## Ga1 N1, rhodium in an interstitial position (Rh(i)), charge +2, spin 1/2, about Cs symmetry, nucleus: Ga with 4 N at 1.82 to 2.07 Å and 1 Rh at 2.29 Å, 2.29 Å from the atom with the most spin
hybrid DFT (HSE06) results
remark: the isotropic part lacks core polarization
⁶⁹Ga A-tensor eigenvalue of least magnitude: -27.7 MHz
intermediate-magnitude principal value of the ⁶⁹Ga hyperfine tensor: -31.9 MHz
gallium-69 hyperfine parameter along the principal axis of strongest coupling: -32.5 MHz